First-principles data

| Formula | Space group | Theory | Intensity reflection coefficient at 450 nm [%] | Intensity reflection coefficient at 550 nm [%] | Intensity reflection coefficient at 633 nm [%] | Intensity reflection coefficient at 650 nm [%] |
|---|---|---|---|---|---|---|
| tetragonal V$_{4}$N$_{3}$ | I4/mmm, tetragonal | DFT-r2SCAN | 58 | 62 | 61 | 61 |
| Nb12PdIn3 | Pmmm | DFT-r2SCAN | 58 | 61 | 65 | 65 |
| tetragonal ZrPt$_{7}$Ge$_{2}$ | I4/mmm, tetragonal | DFT-r2SCAN | 57 | 61 | 57 | 56 |
| cubic Eu$_{3}$HgO | Pm-3m, cubic | r2SCAN+rVV10 | 39 | 46 | 40 | 40 |